Compound  Symmetry  System  Method  Remark  Result  experiment
anti-CdI2-type dititanium monoxide  No. 164  -  r²SCAN  -  volume 12.1 Å³ per atom  -
ordered Ga0.4Al0.6P0.6As0.4  No. 8  (010)-oriented surface, t_film = 7.8 Å  HSE06@PBE  -  electron affinity 3.96 eV  -
yttrium orthoscandate (YScO3)  No. 161  (11-20)-oriented surface, t_film = 5.5 Å  PBEsol  -  mean distance to the nearest neighbour 2.067 Å; distance between the film's outermost nuclei 4.507 Å; shortest distance between two atoms 1.989 Å  -
zinc silicon nitride (ZnSiN2)  No. 160  (11-20)-oriented surface, t_film = 6.1 Å  PBE  -  mean distance to the nearest neighbour 1.759 Å; distance between the film's outermost nuclei 5.324 Å; shortest distance between two atoms 1.647 Å  -
BiSb3Te6  Cm  sheet, 2 layers  PBE+D3(BJ)  -  mean distance to the nearest neighbour 3.027 Å; height between the outermost atoms 17.52 Å; mean spacing of the layers 10.07 Å  -
CuCrS2  R3m  (11-20) surface, 6.9 Å film  WC  -  net magnetic moment 0.75 μB per atom  -
ordered Hf0.75Zr0.25O2  No. 25  neutral missing hafnium atom (v_Hf) (site 2 of 2), pure-element reservoirs, 24-atom supercell  PBEsol  doubtful  formation energy 17.12 eV  -
γ-CuBr  F-43m  (110) surface, 6.1 Å film  PBE  -  surface energy -0.05 J/m²  -
wurtzite GaP  P63mc  (10-10) surface, 10.1 Å film  LDA  -  ionization potential 5.43 eV  GaP (F-43m): ionisation energy = 6.05 eV
IrCo4  C2/m  (001) surface, 10.7 Å film  PBE  -  density of states within about 0.2 eV of the Fermi level 1.363 states/eV per atom; spin polarisation near the Fermi level -45.87 %; largest spin moment on one atom 1.861 μB  -
Li6Cl5Br  No. 10  neutral missing chlorine atom (v_Cl) (site 2 of 3), pure-element reservoirs, 24-atom supercell  PBE+D3(BJ)  -  formation energy 5.09 eV  -
SnGeTe2  Cm  (010) surface, 6.5 Å film  HSE06  -  calculated band gap 0.56 eV  -